First-principles data

Compound  Space group  Method  Result
As2BaIr  Cmcm  r²SCAN  intraband plasma frequency 3.66 eV; root mean square (RMS) electron velocity on the Fermi surface 5.81 ×10⁵ m/s; resistivity–mean free path product (ρλ) 22.3 ×10⁻¹⁶ Ω m²; smallest principal plasma frequency 2.87 eV; maximum plasma frequency 4.63 eV; ρλ product along the best axis 15.3 ×10⁻¹⁶ Ω m²
CrO6SnV  P42nm  r2SCAN+U shifted to the HSE06 gap  n(E ⊥ c) at 589 nm 2.88; refractive index for 589 nm light polarised parallel to the c-axis 3.14